- diamond-cubic Ge, Si substitutional, defect charge 0, -43m point symmetry, lattice constant taken from experiment: PBEsol Si–Ge separation averaged over 4 neighbours of the defect's silicon atom (64-site supercell, single-k-point sampling) 2.410 Å